DFT results

## Ni at the Ir/TaN coincidence phase boundary, (111) plane of Ir against the Ta-terminated (0001) plane of WC-type TaN, substitutional solute on the Ir sublattice at 1.3 Å from the interfacial plane, 1.02 nm² per solute, 16:13 supercell matching, rotation 13.9°, in-plane strain in TaN of 2.7% and 2.7%
DFT-r2SCAN results
remark: not checked against measurements; an idealized interface, with no sites tried inside the TaN
solute binding energy relative to a substitutional site in bulk Ir, negative if bound: -0.31 eV

## Ru at the Ir(111)/3C-SiC(111) coincidence interface with Si-terminated SiC, 1 solute per 0.77 nm², 4:3 surface unit cell match, twist angle 30°, SiC strain 1.9% and 1.9%
RPBE results
remark: not checked against measurements; an idealized interface, with no sites tried inside the SiC
solute binding energy at the most stable site relative to a substitutional site in bulk Ir, negative if bound: 0.00 eV

## Cu at the Ir(111)/N-terminated wurtzite AlN(0001̄) coincidence interface, 1 solute per 0.77 nm², 4:3 surface unit cell match, twist angle 30°, AlN strain 1% and 1%
DFT-PBEsol results
remark: not checked against measurements; an idealized interface, with no sites tried inside the AlN
solute binding energy at the most stable site relative to a substitutional site in bulk Ir, negative if bound: -0.78 eV

## Ru segregated at the Σ9 (114)[11̄0] symmetric tilt grain boundary in fcc Ir, 1 solute atom per 1.25 nm²
DFT-PBEsol results
remark: the same calculation in r2SCAN missed its lab check
solute binding energy at the most stable site relative to a substitutional site in bulk Ir, negative if bound: 0.00 eV

## Cu at the coherent Ir(111)/Ru(0001) interface, areal solute density 1/0.77 nm⁻², commensurate 1:1 surface cells, θ = 0°, ε(Ru) = 0.5%, 0.5%
DFT-PBEsol results
remark: not checked against measurements; an idealized interface, with no sites tried inside the Ru
solute binding energy at the most stable site relative to a substitutional site in bulk Ir, negative if bound: -0.03 eV